Within PBEsol, RhIn (space group C2/m) is found to have an E_form of -0.3 eV/atom.